Si(100)-(2×1):Cl (one Cl per dimer atom) after exchange of 3.4 Cl per nm² for F, one impact of a neutral 25 eV Ar atom, perpendicular incidence, path 1.55 Å from F lying 1.5 Å above the top and 1.89 Å from Si lying at the top itself, slab temperature 0 K by r2SCAN molecular dynamics (remark: not checked against measurements; one trajectory, not a mean) => kinetic energy of the reflected Ar 1.16 eV, share of its energy that the reflected Ar keeps 4.6 %, exit angle of the reflected Ar (from the normal) 14 degrees, scattering angle of the reflected Ar (from its incident direction) 166 degrees